Computed values

SiH3(NMe2) adsorbed on Ru(0001), with a full layer of H in fcc hollows, coverage 0.99 per nm², intact / vdW-DF2 / shortest bond from adsorbate Si to surface Ru: 2.50 Å